rev-vdW-DF2 run on CH₃C adlayer on the Al/Ru-terminated RuAl(110) surface, supercell area of 1.01 nm² (remark: not checked against measurements; a forced packing, past saturation) finished: average formation energy per adsorbate with respect to CH₄ and H₂ gases, 11.8 adsorbates/nm² = 2.41 eV